Calculated properties

Calculations on Pd$_{2}$Ni$_{2}$GeSi (P-6m2) with BLYP yield a density of states within about 0.2 eV of the Fermi level of 0.557 states/eV per atom.
With LAK, we obtain for Hf$_{2}$Ti$_{3}$N$_{5}$ (R-3m) a density of states within about 0.2 eV of the Fermi level of 0.360 states/eV per atom.
Calculations on MnNiP (P-62m) (-0.8% equibiaxial strain in (0001)) with DFT-PBE yield a density of states within about 0.2 eV of the Fermi level of 0.596 states/eV per atom, a spin polarisation near the Fermi level of -54.25 %, a largest spin moment on one atom of 2.292 μB, an energy relative to the unstrained cell of 1.259 meV/atom and a mean in-plane stress, positive in tension of -2.494 GPa.
With DFT-PBE, we obtain for Pd3Zn3SnGe (Pm) (+3.6% biaxial strain in the (001) plane, other dimensions held) a density of states within about 0.2 eV of the Fermi level of 0.306 states/eV per atom.
Calculations on delta2-MoN with DFT-PBEsol yield a density of states within about 0.2 eV of the Fermi level of 0.466 states/eV per atom and a mean Fermi velocity of 6.956 10⁵ m/s.
With DFT-PBE, we obtain for NbOsO$_{4}$ (Cmmm) (uniaxial [100] strain of -1%) a density of states within about 0.2 eV of the Fermi level of 0.524 states/eV per atom, an energy relative to the unstrained cell of 1.452 meV/atom and a uniaxial stress, positive in tension of -4.248 GPa.
With DFT-r2SCAN, we obtain for FeB-type TiSi (+1.5% equibiaxial strain in (001)) a density of states within about 0.2 eV of the Fermi level of 0.280 states/eV per atom, an energy relative to the unstrained cell of 6.181 meV/atom and a mean in-plane stress, positive in tension of 4.687 GPa.
With DFT-PBE, we obtain for Zr$_{3}$Ag$_{3}$Sn$_{2}$ (P4mm) a density of states within about 0.2 eV of the Fermi level of 0.406 states/eV per atom.
Calculations on Mn$_{3}$Fe$_{2}$Ni$_{5}$ (P4/mmm) with DFT (LDA) yield a density of states within about 0.2 eV of the Fermi level of 1.039 states/eV per atom, a spin polarisation near the Fermi level of -60.08 % and a largest spin moment on one atom of 3.398 μB.
With DFT (LDA), we obtain for HfTiGe$_{2}$ (Amm2) a density of states within about 0.2 eV of the Fermi level of 0.440 states/eV per atom and a mean Fermi velocity of 3.894 10⁵ m/s.
Calculations on Fe$_{3}$PtCo$_{4}$ (P4/mmm) with DFT-PBEsol yield a density of states within about 0.2 eV of the Fermi level of 0.751 states/eV per atom, a spin polarisation near the Fermi level of -56.00 % and a largest spin moment on one atom of 2.737 μB.
Calculations on A15 Ti$_{3}$Au (+0.8% equibiaxial strain in (001)) with DFT-PBEsol yield a density of states within about 0.2 eV of the Fermi level of 0.971 states/eV per atom, an energy relative to the unstrained cell of 1.577 meV/atom and a mean in-plane stress, positive in tension of 2.388 GPa.
With DFT-r2SCAN, we obtain for rutile VO$_{2}$ (P4$_{2}$/mnm) a density of states within about 0.2 eV of the Fermi level of 0.435 states/eV per atom, a spin polarisation near the Fermi level of 100 % and a largest spin moment on one atom of 0.879 μB.
With optB88-vdW, we obtain for WHfCN (P4/mmm) a density of states within about 0.2 eV of the Fermi level of 0.521 states/eV per atom and a mean Fermi velocity of 6.195 10⁵ m/s.
With GFN1-xTB (tight binding), we obtain for a freestanding sheet of ZrTiSe$_{4}$ (under an in-plane biaxial strain of +1%) a density of states within about 0.2 eV of the Fermi level of 0.582 states/eV per atom, an energy relative to the unstrained cell of 1.201 meV/atom and a mean in-plane stress, positive in tension of 0.415 N/m.
Calculations on a freestanding sheet of TiSnSe$_{4}$ with DFT-PBEsol (remark: doubtful) yield a density of states within about 0.2 eV of the Fermi level of 0.203 states/eV per atom.